monoclinic Pr2MgPtO6 in P2_1/c by r2SCAN → ΔHf -2.69 eV/atom
cubic Fe3Rh in Fm-3m by r2SCAN → ρ 8.92 g/cm3, energy relative to the most stable decomposition products 23 meV/atom, atomisation energy per atom 5.00 eV/atom, density of states at the Fermi energy 0.28 per eV per atom
I-Cu2WSe4 by an optimally tuned hybrid (PBE-based, with a spin-orbit correction) → excess of the minimum direct energy gap over Eg as predicted by the optimally tuned hybrid 0.25 eV
tetragonal Bi2AcO4Cl in P4/mmm by r²SCAN+rVV10 → static dielectric constant 38.7
trigonal LiTiTe2 in P-3m1 by PBE → ΔHf -0.83 eV/atom
CsMg4Sb3 in P4/mmm, no spin by PBE → ρ 3.76 g/cm3, atomisation energy per atom 2.36 eV/atom
monoclinic Zn3Sn3As2P4 in Cm by r2SCAN → net magnetization 0.00 Bohr magnetons per atom
trigonal CaCd2As2 in P-3m1 by PBE → net magnetization 0.00 Bohr magnetons per atom
tetragonal ReCl2F2 in I4/mmm by r²SCAN+rVV10 → net magnetization 0.00 Bohr magnetons per atom
tetragonal RbHSe in P4/nmm by HSE06 → theoretical minimum direct band gap 3.54 eV
trigonal Rb2LiCoF6 in P-3m1 by r²SCAN+U → ρ 4.01 g/cm3, energy relative to the most stable decomposition products 26 meV/atom
KMn4NCl6 in Pm by r²SCAN+U → mean atomic volume 24.7 A^3/atom